Calculated properties

r2SCAN gives the (110) Zr₃CAs surface (Cmcm) (10.0 Å slab) a vacuum work function of 3.40 eV.
HSE06 gives a 2D sheet of MgAl₂Se₄ (magnesium aluminum selenide) a calculated largest Eg near the Fermi energy of 2.230 eV and a calculated energy gap between occupied and unoccupied states of 2.230 eV.